formula, space group, system, theory, remark, result
monoclinic HfO2, P21/c, "Co on Hf's site, net spin 5 μB at charge 0 and 4 μB at charge -1", r2SCAN, the same atoms are lower as another defect; the spin is unsure, "mass-weighted displacement ΔQ between charge states 0 and -1 1.60 amu^½ Å; max. atomic displacement, 0/-1 0.09 Å"
a Si vacancy near the interface of HfO2/SiO2 on Si0.75Ge0.25(001) strained to Si, -, "7.3 Å into the Si0.75Ge0.25 from interface 1, the upper (001) face of Si0.75Ge0.25 against SiO2, at a site bonded to 2 Ge + 2 Si", HSE06, one site in one model; not converged with the cell's size; a charge may be bound only by the small cell; an unsure charge correction; this method missed its lab check; includes rebonding, mass-weighted displacement ΔQ between charge states 0 and -4 10.6 amu^½ Å
zinc-blende indium phosphide, -, "phosphorus monovacancy (V_P), overall spin moment 1 μB when the defect charge is 0, 0 μB when it is -1", HISS, one charge is never the lowest (negative U), "mass-weighted displacement ΔQ between charge states 0 and -1 6.48 amu^½ Å; max. atomic displacement, 0/-1 0.27 Å"
C (carbon), Fd-3m, "nickel on a lattice site (Ni_C), overall spin moment 0 μB when the defect charge is +2, 1 μB when it is +1", DD-r2SCAN, -, "mass-weighted displacement ΔQ between charge states +2 and +1 1.02 amu^½ Å; max. atomic displacement, +2/+1 0.11 Å"
beta-silicon nitride, P63/m, "germanium replacing silicon (Ge_Si), overall spin moment 1 μB when the defect charge is -1, 0 μB when it is -2", HSE06, one charge is never the lowest (negative U); it has rearranged away from the named sites, "mass-weighted displacement ΔQ between charge states -1 and -2 13.92 amu^½ Å; max. atomic displacement, -1/-2 1.58 Å"
alpha-gallium nitride, -, "scandium–hydrogen complex (Sc_Ga–H_i), overall spin moment 1 μB when the defect charge is 0, 0 μB when it is -1", HSE06, one charge is never the lowest (negative U); the pair isn't bound at some charges, "mass-weighted displacement ΔQ between charge states 0 and -1 1.94 amu^½ Å; max. atomic displacement, 0/-1 0.27 Å"
alpha-quartz SiO2, P3221, "interstitial Fe, net spin 3 μB at charge -1 and 2 μB at charge -2, in a metastable form at charge -2", DD-r2SCAN, -, "mass-weighted displacement ΔQ between charge states -1 and -2 12.24 amu^½ Å; max. atomic displacement, -1/-2 0.85 Å"
4H-SiC, P63mc, "O on C's site next to a vacancy of Si, on the hexagonal site of C and the quasi-cubic site of Si, net spin 1 μB at charge +1 and 2 μB at charge 0", HSE06, may be a broken-symmetry spin state, "mass-weighted displacement ΔQ between charge states +1 and 0 0.70 amu^½ Å; max. atomic displacement, +1/0 0.07 Å"
diamond cubic Si, Fd-3m, "Co on Si's site, net spin 2 μB at charge -1 and 3 μB at charge -2", DD-r2SCAN, -, "mass-weighted displacement ΔQ between charge states -1 and -2 1.60 amu^½ Å; max. atomic displacement, -1/-2 0.09 Å"
monoclinic zirconia, -, "ruthenium replacing zirconium (Ru_Zr), overall spin moment 2 μB when the defect charge is 0, 1 μB when it is -1", HISS, -, "mass-weighted displacement ΔQ between charge states 0 and -1 1.42 amu^½ Å; max. atomic displacement, 0/-1 0.14 Å"
alpha-alumina, -, "phosphorus replacing oxygen (P_O), overall spin moment 0 μB when the defect charge is +7, 1 μB when it is +6", HISS, it has rearranged away from the named sites; one charge is never the lowest (negative U); the same atoms are lower as another defect; an unsure charge correction, "mass-weighted displacement ΔQ between charge states +7 and +6 2.35 amu^½ Å; max. atomic displacement, +7/+6 0.27 Å"
hexagonal La2O3, P-3m1, "interstitial H, net spin 0 μB at charge +1 and 1 μB at charge 0", DD-r2SCAN, one charge is never the lowest (negative U), "mass-weighted displacement ΔQ between charge states +1 and 0 2.87 amu^½ Å; max. atomic displacement, +1/0 0.12 Å"
an N vacancy near the interface of pseudomorphic Al0.25Ga0.75N on GaN(0001), -, "4.1 Å into the Al0.25Ga0.75N from interface 2, the N face, (000-1), of GaN against Al0.25Ga0.75N, at a site bonded to 1 Al + 3 Ga", HSE06, one site in one model; this method missed its lab check, mass-weighted displacement ΔQ between charge states +3 and +1 7.6 amu^½ Å
diamond-cubic Ge, Fd-3m, "Ir on Ge's site, net spin 0 μB at charge +1 and 1 μB at charge 0", HISS, -, "mass-weighted displacement ΔQ between charge states +1 and 0 2.90 amu^½ Å; max. atomic displacement, +1/0 0.12 Å"
InGaZnO4, P2/m, "Mg on Zn's site next to a vacancy of O, with its cations ordered, on the O site with 3 In + 1 Zn neighbours at a mean 2.12 Å, net spin 0 μB at charge +2 and 1 μB at charge +1", HSE06, one charge is never the lowest (negative U); the pair isn't bound at some charges, "mass-weighted displacement ΔQ between charge states +2 and +1 4.92 amu^½ Å; max. atomic displacement, +2/+1 0.37 Å"
ordered Hf0.5Zr0.5O2, Pc, "platinum replacing hafnium (Pt_Hf), total magnetic moment 1 μB for q = -1 and 0 μB for q = -2, metastable configuration at q = -2", DD-r2SCAN, -, "mass-weighted displacement ΔQ between charge states -1 and -2 4.04 amu^½ Å; max. atomic displacement, -1/-2 0.63 Å"
Si vacancy near the interface of SiO2 on 4H-SiC(11-20), -, "2.2 Å inside the 4H-SiC as measured from interface 2, site with 4 bonds to C", HSE06, one site in one model; a metastable level; the defect moves or rebonds away from this site; includes a wider rearrangement of the stack; this method missed its lab check; includes rebonding, mass-weighted displacement ΔQ between charge states 0 and -1 7.9 amu^½ Å
2H-aluminum nitride, -, "nitrogen monovacancy (V_N), overall spin moment 1 μB when the defect charge is +2, 0 μB when it is +1", r2SCAN, -, "mass-weighted displacement ΔQ between charge states +2 and +1 2.61 amu^½ Å; max. atomic displacement, +2/+1 0.40 Å"
an O vacancy near the interface of SiO2 on Si(001) (model 2), -, "5.2 Å into the amorphous SiO2 from interface 1, at a site bonded to 2 Si", HSE06, one site in one model; one charge is only metastable; this method missed its lab check; includes rebonding, mass-weighted displacement ΔQ between charge states +2 and 0 18.7 amu^½ Å
H_i near the a-Al2O3/a-InGa3Zn2O8 interface, -, "depth of 0.6 Å in amorphous InGa3Zn2O8 from interface 1, 1 O neighbor(s) in charge state +1, 1 Ga and 1 Zn neighbor(s) in charge state -1", HSE06, one site in one model; one charge is only metastable; its depth differs with its charge; this method missed its lab check; includes rebonding, mass-weighted displacement ΔQ between charge states +1 and -1 23.1 amu^½ Å
wurtzite zinc oxide, -, "oxygen monovacancy (V_O), overall spin moment 0 μB when the defect charge is +2, 1 μB when it is +1", HISS, one charge is never the lowest (negative U), "mass-weighted displacement ΔQ between charge states +2 and +1 5.93 amu^½ Å; max. atomic displacement, +2/+1 0.36 Å"
HfSiO4 (hafnium silicate), I41/amd, "phosphorus replacing silicon (P_Si), overall spin moment 1 μB when the defect charge is -2, 0 μB when it is -3", DD-r2SCAN, one charge is never the lowest (negative U); it has rearranged away from the named sites, "mass-weighted displacement ΔQ between charge states -2 and -3 9.26 amu^½ Å; max. atomic displacement, -2/-3 1.08 Å"